1. monoclinic HfO2 (P21/c), C on O's site next to Sn on Hf's site, in its lowest form at each charge: HSE06 hybrid DFT (remark: its two charges lie on unlike sites or axes; not checked against measurements) transition level above valence band (+2/-2) 3.01 eV, pressure coefficient of the transition level's height above the valence band (+2/-2) 4 meV/GPa, pressure coefficient of the transition level's depth below the conduction band (+2/-2) -4 meV/GPa
2. single Zr atom on freestanding GaSe monolayer with one Se vacancy in the top Se layer: r2SCAN+rVV10 (remark: not checked against measurements; assumes that the spin changes freely; a lower state that displaces an atom of the sheet isn't counted) barrier to pass through the sheet from its deepest site 2.79 eV